{"compound": "Sr2Zn3In5", "space_group": "P-4m2", "method": "r2SCAN", "dip position in the reflection spectrum [nm]": 520, "reflectance at the dip [%]": 60}
{"compound": "Sc2Ir6P", "space_group": "Fm-3m", "method": "r2SCAN", "dip position in the reflection spectrum [nm]": 390, "reflectance at the dip [%]": 51}